Simulation summary

| Crystal | Space group | System | Functional | Remark | Result |
|---|---|---|---|---|---|
| isolated slab with 4 metal-atom layers built from bulk ferroelectric Pca21 HfO2 in the (011) orientation | - | polar axis c, with 3 H2O taken up on each face and 1 × (H⁺ taken off on the positive face and H⁺ added on the negative face) per 37 Å² cell | one-shot HSE06 on r2SCAN+rVV10 orbitals and geometries | not checked against measurements | E_surf (mean of both faces, relative to the crystal and free H2O at 0 K) -0.08 J m-2; energy above the monoclinic bulk (space group P21/c), with H2O referenced to the free molecule at 0 K 23.5 meV per cation; E_rel of the parent crystal (reference: bulk monoclinic P21/c) 71.9 meV per cation; ΔE_ads per cell for H2O on the clean film (negative for exothermic adsorption) -8.354 eV |
| isolated slab with 6 metal-atom layers built from bulk ferroelectric Pca21 Hf0.5Zr0.5O2 in the (010) orientation | - | polar axis c, Hf and Zr in alternate planes, with 1 NH3 taken up on each face per 27 Å² cell | LDA on r2SCAN+rVV10 geometries | not checked against measurements | E_surf (mean of both faces, relative to the crystal and free NH3 at 0 K) 0.88 J m-2; energy above the monoclinic bulk (space group P21/c), with NH3 referenced to the free molecule at 0 K 286.4 meV per cation; E_rel of the parent crystal (reference: bulk monoclinic P21/c) 43.3 meV per cation; ΔE per adsorbed NH3 with respect to the clean film (negative when adsorption is favored) -1.898 eV |
| free-standing cubic (P-43m) ZrO2(111) slab with 5 cation layers | - | in-plane lattice relaxed, with areas as cut, bare, held to its symmetry | r2SCAN on r2SCAN+rVV10 geometries | not checked against measurements; keeps its phase only while its symmetry is held | E_surf (mean of both faces) 1.05 J m-2; energy with respect to the bulk monoclinic (P21/c) phase 408.6 meV per cation; magnitude of the vacuum potential step across the slab 0.10 eV |
| WAl5 | #182 | (10-10) surface, outer planes as cut: Al3W/Al4/Al3W/Al2 at depths of 0.0/1.4/2.9/4.2 Å | r2SCAN+rVV10//rev-vdW-DF2 | not checked against measurements | E_surf 2.40 J m-2 |
| freestanding (100) film of orthorhombic TiO2 (brookite, space group Pbca) with a thickness of 6 cation layers | - | indexed on a 9.2 × 5.4 × 5.1 Å cell, in-plane lattice relaxed, with areas as cut, bare | LDA on r2SCAN+rVV10 geometries | not checked against measurements | E_surf (mean of both faces) 1.20 J m-2; magnitude of the vacuum potential step across the slab 0.00 eV |